Computed values

[DFT (PBEsol)] Pb₃ZnTiGe₄O₁₄ (No. 5): volume = 13.6 Å³ per atom